Calculated properties

Crystal	Space group	Theory	Calculated energy band gap [eV]
ordered AlSBr0.25Cl0.25I0.5	P1	B3LYP	3.27
PuNaKCl6	Cm	PBEsol	0.38